Relaxed structures from a DFT study of W substituting for Ni at the coincidence interface of NiAl(110) with Ru(0001)

They can include metastable forms and reference structures, such as a clean host or a free molecule. Learned potentials proposed many of the starting structures, and made any amorphous part.

A periodic cell (Al56Ni55Ru60W), relaxed in r2SCAN with the first 31 atoms held:
172
Lattice="0 8.0993 0 -11.4542 -4.0497 0 -1.27 0 22.9982" pbc="T T T"
Ru -9.828 -2.694 18.972
Ru -12.131 -1.323 18.952
Ru -7.493 -1.332 18.971
Ru -9.79 0.001 18.965
Ru -5.289 0.001 19.039
Ru -12.131 1.324 18.952
Ru -7.493 1.334 18.971
Ru -2.93 1.272 18.964
Ru -9.828 2.695 18.972
Ru -5.188 2.766 18.962
Ru -12.036 4.05 19.011
Ru -7.566 4.05 18.987
Ru -5.188 5.334 18.962
Ru -2.93 6.829 18.964
Ru -2.924 4.05 19.089
Al -11.429 -2.161 21.174
Al -8.602 -2.043 21.175
Ni -7.287 0.001 21.225
Ni -4.118 0.001 21.246
Ni -1.669 0.001 21.24
Al -5.777 1.871 21.181
Al -8.602 2.044 21.175
Al -11.429 2.162 21.174
Al -2.874 2.252 21.186
Ni -9.928 4.05 21.223
Ni -4.55 4.05 21.21
Ni -1.196 4.05 21.193
Al -2.874 5.849 21.186
Al -5.777 6.229 21.181
Ni -10.062 0.001 21.402
Ni -7.091 4.05 21.38
Ni -8.773 -2.049 0.23
Ni -5.893 -2.008 0.233
Al -4.45 -0.002 0.212
Ni -8.773 2.046 0.23
Ni -5.894 2.005 0.233
Ni -3.034 2.031 0.204
Ni -0.181 2.034 0.2
Al -10.226 4.047 0.194
Al -1.608 4.048 0.214
Ni -3.034 6.065 0.204
Ni -0.182 6.063 0.199
Al -10.213 -0.001 0.297
Al -7.332 -0.003 0.275
Al -1.613 -0.002 0.296
Al -7.321 4.048 0.257
Al -4.453 4.047 0.309
Ni -8.779 4.044 2.235
Al -10.21 -2.034 2.254
Al -7.333 -2.03 2.265
Ni -8.77 -0.005 2.279
Ni -5.889 -0.005 2.254
Ni -3.047 -0.006 2.27
Ni -0.177 -0.006 2.259
Al -10.209 2.023 2.255
Al -7.333 2.019 2.265
Al -4.464 2.016 2.265
Al -1.612 2.021 2.257
Ni -5.898 4.044 2.282
Ni -3.026 4.044 2.282
Ni -0.197 4.044 2.275
Al -4.464 6.071 2.264
Al -1.612 6.067 2.256
Ni -11.641 -2.034 4.285
Ni -8.777 -2.029 4.275
Al -10.21 -0.01 4.284
Al -7.326 -0.01 4.285
Al -4.481 -0.01 4.29
Al -1.609 -0.009 4.28
Ni -11.641 2.015 4.286
Ni -8.776 2.01 4.275
Ni -5.897 2.023 4.293
Ni -3.04 2.012 4.297
Al -10.202 4.04 4.268
Al -7.349 4.04 4.275
Al -4.461 4.041 4.299
Al -1.616 4.04 4.3
Ni -5.897 6.057 4.29
Ni -3.039 6.07 4.295
Al -10.212 -2.041 6.31
Al -7.353 -2.035 6.29
Ni -11.64 -0.013 6.303
Ni -8.776 -0.014 6.289
Ni -5.901 -0.014 6.339
Ni -3.042 -0.014 6.283
Al -10.211 2.014 6.31
Al -7.352 2.007 6.292
Al -4.464 2.01 6.331
Al -1.61 2.016 6.331
Ni -11.621 4.035 6.284
Ni -8.795 4.036 6.29
Ni -5.914 4.035 6.284
Ni -3.03 4.036 6.349
Al -4.464 6.061 6.329
Al -1.61 6.055 6.33
Al -1.574 -0.018 8.238
Ni -8.785 -2.054 8.346
Al -10.198 -0.017 8.27
Al -7.355 -0.018 8.326
Al -4.476 -0.019 8.339
Ni -8.786 2.018 8.345
Ni -5.949 2.002 8.318
Al -7.387 4.032 8.257
Al -4.482 4.029 8.297
Ni -5.952 6.058 8.311
Ni -11.622 -2.028 8.388
Ni -11.62 1.993 8.389
Ni -3.016 2.008 8.436
Al -10.213 4.034 8.354
Al -1.596 4.032 8.361
Ni -3.019 6.049 8.435
Ni -5.994 4.018 10.127
Ni -8.824 -0.021 10.235
Ni -5.92 -0.017 10.345
Al -10.141 -2.21 10.41
Al -7.332 -1.978 10.412
Ni -11.299 -0.014 10.388
Al -7.338 1.938 10.417
Al -4.606 2.021 10.396
Al -10.136 2.182 10.406
Al -1.557 2.321 10.437
Ni -11.804 4.038 10.364
Ni -8.633 4.036 10.366
Ni -3.282 4.033 10.4
Al -1.546 5.738 10.441
Al -4.63 6.024 10.388
W -2.869 -0.041 10.511
Ru -1.407 4.049 12.513
Ru -10.476 4.053 12.546
Ru -10.571 -1.274 12.645
Ru -5.952 -1.34 12.631
Ru -8.183 0.007 12.601
Ru -10.573 1.282 12.647
Ru -1.355 1.285 12.649
Ru -5.953 1.352 12.632
Ru -8.274 2.735 12.63
Ru -3.624 2.696 12.638
Ru -5.937 4.063 12.61
Ru -8.276 5.374 12.629
Ru -3.619 5.426 12.627
Ru -1.348 6.82 12.643
Ru -3.727 0.019 12.71
Ru -9.799 -2.691 14.736
Ru -7.502 -1.352 14.737
Ru -12.089 -1.343 14.733
Ru -9.765 0.004 14.729
Ru -12.09 1.349 14.734
Ru -7.5 1.359 14.741
Ru -9.799 2.697 14.735
Ru -5.2 2.713 14.724
Ru -7.492 4.055 14.704
Ru -2.923 4.054 14.749
Ru -5.196 5.399 14.725
Ru -5.247 0.005 14.802
Ru -2.911 1.354 14.762
Ru -12.059 4.052 14.771
Ru -2.912 6.757 14.757
Ru -3.705 0.001 16.85
Ru -10.533 4.05 16.842
Ru -1.397 4.054 16.819
Ru -5.967 -1.364 16.87
Ru -10.554 -1.338 16.873
Ru -8.252 0 16.875
Ru -10.554 1.34 16.875
Ru -1.378 1.344 16.894
Ru -5.966 1.367 16.87
Ru -8.264 2.705 16.861
Ru -3.669 2.707 16.883
Ru -5.988 4.051 16.877
Ru -8.264 5.397 16.863
Ru -3.669 5.398 16.883
Ru -1.378 6.758 16.892

A periodic cell (Al56Ni55Ru60W), relaxed in r2SCAN with the first 31 atoms held:
172
Lattice="0 8.0993 0 -11.4542 -4.0497 0 -1.27 0 22.9982" pbc="T T T"
Ru -9.828 -2.694 18.972
Ru -12.131 -1.323 18.952
Ru -7.493 -1.332 18.971
Ru -9.79 0.001 18.965
Ru -5.289 0.001 19.039
Ru -12.131 1.324 18.952
Ru -7.493 1.334 18.971
Ru -2.93 1.272 18.964
Ru -9.828 2.695 18.972
Ru -5.188 2.766 18.962
Ru -12.036 4.05 19.011
Ru -7.566 4.05 18.987
Ru -5.188 5.334 18.962
Ru -2.93 6.829 18.964
Ru -2.924 4.05 19.089
Al -11.429 -2.161 21.174
Al -8.602 -2.043 21.175
Ni -7.287 0.001 21.225
Ni -4.118 0.001 21.246
Ni -1.669 0.001 21.24
Al -5.777 1.871 21.181
Al -8.602 2.044 21.175
Al -11.429 2.162 21.174
Al -2.874 2.252 21.186
Ni -9.928 4.05 21.223
Ni -4.55 4.05 21.21
Ni -1.196 4.05 21.193
Al -2.874 5.849 21.186
Al -5.777 6.229 21.181
Ni -10.062 0.001 21.402
Ni -7.091 4.05 21.38
Ni -8.784 -2.049 0.232
Ni -5.905 -2.009 0.232
Al -4.461 -0.002 0.213
Ni -8.783 2.044 0.232
Ni -5.905 2.005 0.233
Ni -3.046 2.033 0.202
Ni -0.191 2.033 0.2
Al -10.236 4.046 0.197
Al -1.619 4.047 0.211
Ni -3.045 6.063 0.203
Ni -0.191 6.062 0.2
Al -10.222 -0.002 0.294
Al -7.342 -0.003 0.274
Al -1.623 -0.003 0.299
Al -7.334 4.047 0.257
Al -4.468 4.047 0.309
Ni -8.798 4.043 2.244
Al -10.226 -2.037 2.257
Al -7.358 -2.032 2.265
Ni -8.791 -0.007 2.277
Ni -5.913 -0.007 2.254
Ni -3.07 -0.007 2.272
Ni -0.191 -0.007 2.27
Al -10.226 2.023 2.257
Al -7.358 2.018 2.266
Al -4.49 2.014 2.264
Al -1.63 2.018 2.254
Ni -5.93 4.043 2.282
Ni -3.048 4.043 2.272
Ni -0.212 4.042 2.264
Al -4.49 6.071 2.264
Al -1.63 6.067 2.253
Ni -11.661 -2.039 4.284
Ni -8.803 -2.029 4.287
Al -10.239 -0.012 4.28
Al -7.36 -0.011 4.286
Al -4.517 -0.012 4.291
Al -1.64 -0.011 4.281
Ni -11.661 2.015 4.284
Ni -8.803 2.007 4.288
Ni -5.947 2.02 4.293
Ni -3.073 2.01 4.284
Al -10.226 4.038 4.286
Al -7.387 4.038 4.291
Al -4.501 4.038 4.284
Al -1.644 4.038 4.277
Ni -5.948 6.056 4.291
Ni -3.071 6.066 4.283
Al -10.248 -2.047 6.323
Al -7.398 -2.043 6.328
Ni -11.695 -0.016 6.274
Ni -8.814 -0.016 6.281
Ni -5.965 -0.018 6.341
Ni -3.083 -0.017 6.292
Al -10.248 2.014 6.324
Al -7.397 2.008 6.329
Al -4.512 2.003 6.299
Al -1.647 2.01 6.312
Ni -11.67 4.033 6.296
Ni -8.83 4.033 6.337
Ni -5.95 4.033 6.289
Ni -3.069 4.033 6.299
Al -4.51 6.062 6.297
Al -1.648 6.056 6.311
Al -10.309 -0.019 8.217
Al -7.405 -0.024 8.344
Al -4.52 -0.022 8.329
Al -1.668 -0.021 8.269
Ni -5.932 1.994 8.324
Ni -3.087 2.014 8.345
Al -10.273 4.028 8.349
Al -7.397 4.026 8.29
Al -4.494 4.026 8.271
Ni -3.087 6.042 8.346
Ni -5.925 6.055 8.316
Ni -11.706 -2.059 8.39
Ni -8.864 -2.047 8.437
Ni -11.706 2.019 8.389
Ni -8.862 1.999 8.437
Al -1.664 4.03 8.353
Ni -5.914 4.011 10.136
Ni -3.058 -0.031 10.233
Ni -11.566 -0.019 10.347
Ni -5.97 -0.021 10.348
Al -10.34 -2.384 10.44
Al -7.266 -2.058 10.391
Al -4.55 1.941 10.415
Al -7.295 1.993 10.406
Al -1.751 2.172 10.408
Al -10.323 2.333 10.431
Ni -8.602 4.03 10.389
Ni -3.253 4.032 10.373
Al -1.745 5.886 10.412
Al -4.557 6.106 10.413
Ni -0.594 8.078 10.398
W -9.07 -0.048 10.507
Ru -10.48 4.044 12.513
Ru -5.922 -1.354 12.632
Ru -10.531 -1.292 12.632
Ru -8.113 0.017 12.64
Ru -3.694 0.011 12.609
Ru -10.531 1.293 12.636
Ru -5.922 1.363 12.634
Ru -8.244 2.736 12.648
Ru -3.604 2.711 12.632
Ru -5.928 4.064 12.617
Ru -1.395 4.053 12.562
Ru -8.251 5.389 12.632
Ru -3.601 5.395 12.635
Ru -1.319 1.304 12.658
Ru -1.324 6.8 12.653
Ru -9.787 -2.686 14.73
Ru -12.076 -1.346 14.727
Ru -2.904 1.344 14.717
Ru -12.077 1.353 14.724
Ru -9.787 2.692 14.73
Ru -5.186 2.717 14.726
Ru -7.488 4.059 14.704
Ru -5.185 5.395 14.731
Ru -2.905 6.765 14.716
Ru -7.48 -1.358 14.782
Ru -9.762 0.002 14.755
Ru -5.215 0.006 14.752
Ru -7.479 1.371 14.789
Ru -12.052 4.051 14.789
Ru -2.911 4.051 14.773
Ru -3.696 0.002 16.838
Ru -10.526 4.051 16.842
Ru -1.387 4.053 16.822
Ru -5.948 -1.355 16.873
Ru -10.551 -1.339 16.883
Ru -8.247 0.001 16.881
Ru -10.552 1.341 16.885
Ru -1.38 1.345 16.884
Ru -5.945 1.36 16.873
Ru -8.262 2.711 16.878
Ru -3.661 2.699 16.876
Ru -5.984 4.051 16.879
Ru -8.262 5.393 16.877
Ru -3.66 5.404 16.876
Ru -1.38 6.758 16.882

A periodic cell (Al56Ni55Ru60W), relaxed in r2SCAN with the first 31 atoms held:
172
Lattice="0 8.0993 0 -11.4542 -4.0497 0 -1.27 0 22.9982" pbc="T T T"
Ru -9.828 -2.694 18.972
Ru -12.131 -1.323 18.952
Ru -7.493 -1.332 18.971
Ru -9.79 0.001 18.965
Ru -5.289 0.001 19.039
Ru -12.131 1.324 18.952
Ru -7.493 1.334 18.971
Ru -2.93 1.272 18.964
Ru -9.828 2.695 18.972
Ru -5.188 2.766 18.962
Ru -12.036 4.05 19.011
Ru -7.566 4.05 18.987
Ru -5.188 5.334 18.962
Ru -2.93 6.829 18.964
Ru -2.924 4.05 19.089
Al -11.429 -2.161 21.174
Al -8.602 -2.043 21.175
Ni -7.287 0.001 21.225
Ni -4.118 0.001 21.246
Ni -1.669 0.001 21.24
Al -5.777 1.871 21.181
Al -8.602 2.044 21.175
Al -11.429 2.162 21.174
Al -2.874 2.252 21.186
Ni -9.928 4.05 21.223
Ni -4.55 4.05 21.21
Ni -1.196 4.05 21.193
Al -2.874 5.849 21.186
Al -5.777 6.229 21.181
Ni -10.062 0.001 21.402
Ni -7.091 4.05 21.38
Ni -8.764 -2.046 0.23
Ni -5.884 -2.005 0.232
Al -4.44 0.001 0.209
Ni -8.762 2.049 0.23
Ni -5.884 2.008 0.233
Ni -3.024 2.035 0.2
Ni -0.169 2.035 0.201
Al -10.214 4.05 0.194
Al -1.595 4.05 0.214
Ni -3.022 6.068 0.202
Ni -0.171 6.067 0.2
Al -10.202 0.002 0.297
Al -7.325 0.001 0.274
Al -1.602 0.002 0.294
Al -7.312 4.052 0.255
Al -4.442 4.052 0.309
Ni -5.873 0.002 2.248
Ni -8.759 4.052 2.234
Al -10.187 -2.026 2.257
Al -7.319 -2.024 2.264
Ni -8.755 0.002 2.282
Ni -3.027 0.001 2.262
Ni -0.152 0.001 2.256
Al -10.187 2.029 2.257
Al -7.319 2.027 2.264
Al -4.444 2.024 2.257
Al -1.588 2.028 2.253
Ni -5.885 4.051 2.279
Ni -3.001 4.051 2.28
Ni -0.171 4.051 2.28
Al -4.444 6.078 2.257
Al -1.588 6.073 2.253
Ni -11.607 -2.028 4.286
Ni -8.75 -2.018 4.286
Al -10.185 0 4.298
Al -7.301 0.001 4.281
Al -4.452 0 4.274
Al -1.584 0 4.269
Ni -11.607 2.029 4.285
Ni -8.751 2.019 4.286
Ni -5.873 2.033 4.279
Ni -3.008 2.025 4.285
Al -7.322 4.05 4.28
Al -10.166 4.05 4.27
Al -4.436 4.05 4.285
Al -1.578 4.05 4.299
Ni -5.873 6.068 4.278
Ni -3.008 6.076 4.284
Al -10.182 -2.026 6.325
Al -7.295 -2.026 6.291
Ni -11.612 -0.001 6.339
Ni -8.73 -0.001 6.293
Ni -5.856 -0.001 6.312
Ni -3.02 -0.001 6.266
Al -10.182 2.024 6.324
Al -7.295 2.024 6.29
Al -4.428 2.021 6.312
Al -1.575 2.03 6.324
Ni -11.596 4.05 6.256
Ni -8.755 4.048 6.311
Ni -5.861 4.048 6.285
Ni -2.998 4.049 6.311
Al -4.427 6.076 6.312
Al -1.575 6.068 6.324
Al -1.604 -0.002 8.202
Ni -8.694 -2.029 8.316
Al -10.162 -0.002 8.281
Al -7.274 -0.002 8.301
Ni -8.694 2.024 8.314
Ni -5.854 2.008 8.336
Al -10.165 4.049 8.325
Al -7.308 4.048 8.278
Al -4.435 4.047 8.285
Ni -5.852 6.087 8.335
Ni -11.622 -2.032 8.443
Al -4.417 -0.001 8.35
Ni -11.622 2.029 8.445
Ni -3.004 2.047 8.395
Al -1.569 4.049 8.361
Ni -3.006 6.048 8.395
Ni -8.723 -0.003 10.183
Ni -5.897 4.047 10.159
Ni -2.865 -0.003 10.298
Ni -8.644 4.049 10.343
Al -9.999 -2.074 10.376
Al -7.254 -2 10.411
Ni -11.292 0 10.4
Ni -5.909 -0.001 10.354
Al -4.495 1.932 10.425
Al -7.255 1.996 10.412
Al -9.994 2.07 10.373
Al -1.629 2.35 10.447
Ni -3.304 4.047 10.41
Al -1.633 5.747 10.448
Al -4.497 6.163 10.425
W -11.799 4.045 10.522
Ru -10.458 4.054 12.483
Ru -1.41 4.053 12.511
Ru -5.955 -1.347 12.626
Ru -8.207 0.005 12.6
Ru -3.741 0.006 12.617
Ru -5.956 1.353 12.628
Ru -8.281 2.722 12.629
Ru -5.972 4.056 12.621
Ru -8.28 5.385 12.63
Ru -10.581 -1.277 12.658
Ru -10.581 1.287 12.657
Ru -1.401 1.323 12.664
Ru -3.643 2.713 12.653
Ru -3.643 5.391 12.654
Ru -1.4 6.783 12.662
Ru -12.101 -1.353 14.732
Ru -7.51 -1.349 14.737
Ru -9.782 0.004 14.714
Ru -2.94 1.346 14.741
Ru -12.101 1.358 14.732
Ru -7.509 1.355 14.74
Ru -5.218 2.715 14.727
Ru -7.518 4.055 14.717
Ru -5.217 5.392 14.729
Ru -2.94 6.759 14.74
Ru -9.809 -2.689 14.759
Ru -5.241 0.003 14.755
Ru -9.809 2.695 14.76
Ru -12.08 4.052 14.779
Ru -2.932 4.051 14.783
Ru -3.715 0.002 16.844
Ru -10.543 4.051 16.845
Ru -1.399 4.052 16.819
Ru -5.971 -1.355 16.861
Ru -10.563 -1.337 16.885
Ru -8.261 0 16.873
Ru -10.564 1.338 16.886
Ru -1.392 1.342 16.893
Ru -5.969 1.358 16.861
Ru -8.267 2.703 16.87
Ru -3.677 2.7 16.882
Ru -5.998 4.05 16.882
Ru -8.267 5.398 16.87
Ru -3.676 5.403 16.882
Ru -1.392 6.759 16.892

A periodic cell (Al56Ni55Ru60W), relaxed in r2SCAN with the first 31 atoms held:
172
Lattice="0 8.0993 0 -11.4542 -4.0497 0 -1.27 0 22.9982" pbc="T T T"
Ru -9.828 -2.694 18.972
Ru -12.131 -1.323 18.952
Ru -7.493 -1.332 18.971
Ru -9.79 0.001 18.965
Ru -5.289 0.001 19.039
Ru -12.131 1.324 18.952
Ru -7.493 1.334 18.971
Ru -2.93 1.272 18.964
Ru -9.828 2.695 18.972
Ru -5.188 2.766 18.962
Ru -12.036 4.05 19.011
Ru -7.566 4.05 18.987
Ru -5.188 5.334 18.962
Ru -2.93 6.829 18.964
Ru -2.924 4.05 19.089
Al -11.429 -2.161 21.174
Al -8.602 -2.043 21.175
Ni -7.287 0.001 21.225
Ni -4.118 0.001 21.246
Ni -1.669 0.001 21.24
Al -5.777 1.871 21.181
Al -8.602 2.044 21.175
Al -11.429 2.162 21.174
Al -2.874 2.252 21.186
Ni -9.928 4.05 21.223
Ni -4.55 4.05 21.21
Ni -1.196 4.05 21.193
Al -2.874 5.849 21.186
Al -5.777 6.229 21.181
Ni -10.062 0.001 21.402
Ni -7.091 4.05 21.38
Ni -8.754 -2.045 0.23
Ni -5.876 -2.005 0.233
Al -4.431 0.001 0.213
Ni -8.753 2.048 0.231
Ni -5.875 2.009 0.234
Ni -3.018 2.036 0.202
Ni -0.161 2.038 0.202
Al -10.205 4.05 0.198
Al -1.588 4.051 0.213
Ni -3.015 6.068 0.203
Ni -0.162 6.066 0.201
Al -10.192 0.003 0.298
Al -7.313 0.001 0.274
Al -1.594 0.003 0.299
Al -7.305 4.052 0.258
Al -4.437 4.052 0.308
Ni -8.738 4.052 2.246
Al -10.166 -2.027 2.259
Al -7.297 -2.024 2.267
Ni -8.728 0.003 2.279
Ni -5.855 0.002 2.256
Ni -3.016 0.002 2.276
Ni -0.134 0.003 2.265
Al -10.166 2.032 2.259
Al -7.297 2.028 2.267
Al -4.432 2.024 2.265
Al -1.576 2.028 2.254
Ni -5.868 4.052 2.284
Ni -2.994 4.051 2.273
Ni -0.156 4.052 2.27
Al -4.432 6.08 2.264
Al -1.576 6.076 2.255
Ni -11.582 -2.026 4.278
Ni -8.706 -2.015 4.29
Al -10.152 0.001 4.278
Al -7.266 0.002 4.294
Al -4.431 0.001 4.298
Al -1.558 0.001 4.279
Ni -11.582 2.029 4.278
Ni -8.706 2.018 4.289
Ni -5.852 2.035 4.298
Ni -2.996 2.023 4.291
Al -10.136 4.051 4.282
Al -7.294 4.051 4.293
Al -4.417 4.051 4.294
Al -1.562 4.051 4.282
Ni -5.851 6.068 4.297
Ni -2.996 6.079 4.292
Al -10.141 -2.03 6.295
Al -7.259 -2.023 6.331
Ni -11.58 0 6.286
Ni -8.703 0 6.283
Ni -2.974 0 6.296
Al -10.141 2.03 6.295
Al -7.26 2.024 6.331
Al -4.405 2.02 6.332
Al -1.543 2.027 6.306
Ni -11.56 4.05 6.286
Ni -8.699 4.05 6.339
Ni -5.838 4.049 6.308
Ni -2.962 4.05 6.303
Al -4.405 6.08 6.332
Al -1.543 6.072 6.306
Ni -5.83 0 6.356
Al -10.157 -0.001 8.25
Ni -8.728 -2.027 8.322
Al -7.286 0 8.319
Al -1.502 -0.001 8.264
Ni -8.73 2.027 8.322
Al -7.254 4.05 8.337
Al -4.363 4.049 8.273
Al -10.134 4.051 8.344
Al -1.52 4.051 8.348
Ni -11.559 -2.019 8.352
Al -4.353 0.001 8.358
Ni -11.557 2.018 8.352
Ni -5.795 2.015 8.428
Ni -2.926 2.021 8.367
Ni -5.796 6.086 8.428
Ni -2.928 6.078 8.367
Ni -8.828 0.003 10.195
Ni -11.636 4.053 10.314
Al -10.085 -2.165 10.394
Al -7.336 -1.92 10.386
Ni -11.334 0.002 10.364
Ni -5.956 0.001 10.351
Ni -2.597 0.002 10.355
Al -4.296 1.745 10.418
Al -7.336 1.923 10.385
Al -10.085 2.17 10.393
Al -1.478 2.24 10.396
Ni -8.595 4.052 10.362
Ni -3.126 4.052 10.37
Al -1.478 5.865 10.394
Al -4.295 6.358 10.42
W -5.693 4.05 10.564
Ru -1.418 4.055 12.524
Ru -5.969 -1.399 12.582
Ru -10.603 -1.277 12.629
Ru -8.213 0.004 12.592
Ru -3.749 0.005 12.579
Ru -10.602 1.285 12.629
Ru -1.416 1.273 12.632
Ru -5.97 1.408 12.581
Ru -8.288 2.744 12.624
Ru -3.693 2.745 12.624
Ru -10.514 4.053 12.558
Ru -8.29 5.363 12.624
Ru -3.697 5.36 12.627
Ru -1.415 6.833 12.63
Ru -6.009 4.054 12.883
Ru -9.822 -2.687 14.728
Ru -12.117 -1.348 14.713
Ru -7.514 -1.346 14.724
Ru -9.784 0.003 14.704
Ru -5.251 0.003 14.72
Ru -2.945 1.342 14.716
Ru -12.116 1.353 14.712
Ru -7.513 1.353 14.728
Ru -9.822 2.692 14.727
Ru -2.946 6.762 14.714
Ru -5.21 2.682 14.808
Ru -12.075 4.052 14.758
Ru -7.568 4.054 14.813
Ru -2.937 4.052 14.766
Ru -5.21 5.424 14.811
Ru -3.716 0.002 16.836
Ru -10.545 4.05 16.84
Ru -1.403 4.051 16.814
Ru -10.57 -1.336 16.867
Ru -5.979 -1.338 16.873
Ru -8.267 0 16.871
Ru -10.57 1.337 16.868
Ru -5.978 1.34 16.872
Ru -1.392 1.342 16.874
Ru -8.284 2.685 16.878
Ru -3.662 2.696 16.892
Ru -6.004 4.05 16.901
Ru -8.284 5.416 16.879
Ru -3.661 5.406 16.893
Ru -1.394 6.759 16.872

A periodic cell (Al56Ni55Ru60W), relaxed in r2SCAN with the first 31 atoms held:
172
Lattice="0 8.0993 0 -11.4542 -4.0497 0 -1.27 0 22.9982" pbc="T T T"
Ru -9.828 -2.694 18.972
Ru -12.131 -1.323 18.952
Ru -7.493 -1.332 18.971
Ru -9.79 0.001 18.965
Ru -5.289 0.001 19.039
Ru -12.131 1.324 18.952
Ru -7.493 1.334 18.971
Ru -2.93 1.272 18.964
Ru -9.828 2.695 18.972
Ru -5.188 2.766 18.962
Ru -12.036 4.05 19.011
Ru -7.566 4.05 18.987
Ru -5.188 5.334 18.962
Ru -2.93 6.829 18.964
Ru -2.924 4.05 19.089
Al -11.429 -2.161 21.174
Al -8.602 -2.043 21.175
Ni -7.287 0.001 21.225
Ni -4.118 0.001 21.246
Ni -1.669 0.001 21.24
Al -5.777 1.871 21.181
Al -8.602 2.044 21.175
Al -11.429 2.162 21.174
Al -2.874 2.252 21.186
Ni -9.928 4.05 21.223
Ni -4.55 4.05 21.21
Ni -1.196 4.05 21.193
Al -2.874 5.849 21.186
Al -5.777 6.229 21.181
Ni -10.062 0.001 21.402
Ni -7.091 4.05 21.38
Ni -8.792 -2.046 0.229
Ni -5.911 -2.004 0.231
Al -4.465 0.001 0.212
Ni -8.791 2.049 0.229
Ni -5.91 2.008 0.231
Ni -3.053 2.036 0.201
Ni -0.199 2.039 0.201
Al -10.246 4.051 0.195
Al -1.628 4.05 0.21
Ni -3.051 6.066 0.202
Ni -0.2 6.064 0.201
Al -10.23 0.002 0.291
Al -7.348 0.001 0.271
Al -1.63 0.002 0.298
Al -7.341 4.052 0.255
Al -4.472 4.052 0.307
Ni -5.923 0.002 2.248
Ni -8.817 4.052 2.24
Al -10.244 -2.028 2.254
Al -7.372 -2.024 2.257
Ni -8.807 0.003 2.268
Ni -3.078 0.002 2.273
Ni -0.21 0.002 2.272
Al -10.244 2.033 2.254
Al -7.372 2.028 2.257
Al -4.498 2.024 2.262
Al -1.644 2.027 2.255
Ni -5.938 4.052 2.277
Ni -3.06 4.051 2.27
Ni -0.228 4.052 2.259
Al -4.498 6.079 2.261
Al -1.644 6.076 2.255
Ni -11.684 -2.022 4.285
Ni -8.826 -2.02 4.276
Al -10.254 0.001 4.27
Al -7.38 0.001 4.268
Al -4.532 0.001 4.283
Al -1.654 0.001 4.295
Ni -11.684 2.025 4.285
Ni -8.827 2.023 4.276
Ni -5.963 2.033 4.277
Ni -3.087 2.022 4.289
Al -10.254 4.051 4.287
Al -7.405 4.051 4.276
Al -4.519 4.051 4.283
Al -1.666 4.05 4.279
Ni -5.963 6.069 4.275
Ni -3.086 6.079 4.291
Al -10.269 -2.032 6.318
Al -7.419 -2.023 6.308
Ni -11.703 0.001 6.256
Ni -8.822 0 6.264
Ni -5.995 0.001 6.31
Ni -3.121 -0.001 6.291
Al -10.269 2.033 6.318
Al -7.42 2.024 6.309
Al -4.557 2.025 6.292
Al -1.668 2.024 6.323
Ni -5.991 4.05 6.282
Ni -11.686 4.05 6.342
Ni -8.848 4.05 6.305
Ni -3.102 4.05 6.311
Al -4.557 6.075 6.291
Al -1.667 6.077 6.324
Al -10.245 -0.001 8.191
Al -7.44 0.001 8.348
Al -4.589 0.001 8.301
Al -1.695 0 8.282
Ni -6.008 2.011 8.339
Ni -3.168 2.026 8.314
Al -7.426 4.05 8.28
Al -4.558 4.049 8.286
Al -1.709 4.052 8.31
Ni -6.007 6.089 8.338
Ni -3.17 6.075 8.314
Ni -11.696 -2.02 8.428
Ni -8.852 -2.047 8.393
Ni -11.693 2.022 8.429
Ni -8.856 2.047 8.392
Al -10.288 4.051 8.364
Ni -3.149 0.001 10.177
Ni -5.989 4.049 10.164
Ni -9.002 0.002 10.287
Ni -3.222 4.05 10.347
Al -7.382 -1.929 10.43
Ni -5.967 0.001 10.356
Ni -0.579 0.002 10.415
Al -7.384 1.931 10.43
Al -4.617 2.009 10.414
Al -1.869 2.066 10.373
Ni -8.594 4.052 10.39
Al -1.871 6.035 10.371
Al -4.618 6.092 10.415
Al -10.247 -2.334 10.453
W -11.549 0.002 10.46
Al -10.247 2.338 10.455
Ru -10.482 4.053 12.528
Ru -1.392 4.055 12.46
Ru -5.918 -1.348 12.628
Ru -8.129 0.004 12.602
Ru -3.666 0.006 12.609
Ru -5.92 1.355 12.628
Ru -8.247 2.742 12.648
Ru -3.593 2.706 12.635
Ru -5.911 4.056 12.623
Ru -8.249 5.367 12.649
Ru -3.594 5.4 12.637
Ru -10.488 -1.278 12.659
Ru -10.488 1.284 12.66
Ru -1.304 1.314 12.668
Ru -1.305 6.794 12.665
Ru -7.475 -1.352 14.743
Ru -12.06 -1.338 14.735
Ru -5.196 0.003 14.736
Ru -12.06 1.344 14.734
Ru -7.474 1.358 14.745
Ru -2.89 1.35 14.718
Ru -5.179 2.712 14.729
Ru -7.47 4.054 14.725
Ru -5.179 5.394 14.732
Ru -2.89 6.755 14.716
Ru -9.773 -2.695 14.764
Ru -9.739 0.004 14.754
Ru -9.774 2.7 14.763
Ru -12.04 4.051 14.779
Ru -2.914 4.05 14.8
Ru -3.687 0.001 16.83
Ru -10.525 4.051 16.849
Ru -1.379 4.052 16.817
Ru -5.948 -1.354 16.859
Ru -10.543 -1.338 16.886
Ru -8.235 0 16.877
Ru -10.544 1.339 16.887
Ru -1.375 1.341 16.89
Ru -5.946 1.356 16.86
Ru -8.248 2.702 16.869
Ru -3.657 2.696 16.884
Ru -5.976 4.049 16.885
Ru -8.248 5.398 16.871
Ru -3.656 5.406 16.884
Ru -1.375 6.759 16.89
